First-principles data

1. SnCd4SSe4 [#160]: HSE06 hybrid DFT theoretical energy band gap 0.00 eV
2. antiperovskite Sr3GeO [#62]: DFT-LDA theoretical energy band gap 0.29 eV
3. Rb2SnH5F [I4mm], +2.25% uniaxial strain along [100], other dimensions held: DD-r2SCANH theoretical energy band gap 4.51 eV
4. LaCu5 [#216], on the lattice of LaAg5: HSE06 hybrid DFT theoretical energy band gap 0.00 eV [measured: unstrained LaCu5 (Haucke compound, P6/mmm): band gap = 0 eV (a metal, no gap)]
5. TiMnTe4 [C2/m]: HSE06 hybrid DFT theoretical energy band gap 0.00 eV
6. Au2HgSiSe4 [#31]: WC theoretical energy band gap 0.48 eV
7. C12H14N4O2 [P21/c], at 3 GPa: r2SCANh theoretical energy band gap 3.95 eV
8. BaCaTi2O6 [Pmm2], on the lattice of BaSrTi2O6: HSE12 theoretical energy band gap 4.26 eV
9. monoclinic As2Te3, +3% uniaxial strain along [001], other dimensions held: HSE06+D3(BJ) theoretical energy band gap 0.75 eV [measured: unstrained As2Te3 (monoclinic, C2/m): band gap = 1.0 eV (0 K)]
10. Ta6Al7 [#166], -3% uniaxial strain along [11-20]: optPBE-vdW theoretical energy band gap 0.00 eV
11. wurtzite CdS: AM05 theoretical energy band gap 1.10 eV [measured: band gap = 2.5 eV (298 K)]
12. Cs2KSnOF5 [#107]: HSE12 theoretical energy band gap 5.22 eV
13. MnTiSb2 [#164], on the lattice of MnHfSb2: TASK theoretical energy band gap 0.00 eV
14. AuAlSnSe4 [#82]: r2SCAN0 theoretical energy band gap 2.45 eV
15. CsSrBi [#129], at 3 GPa: HSE06 hybrid DFT theoretical energy band gap 1.72 eV
16. palmierite-type Ba3Nb2O8, at 1.5 GPa: M08-SO theoretical energy band gap 8.26 eV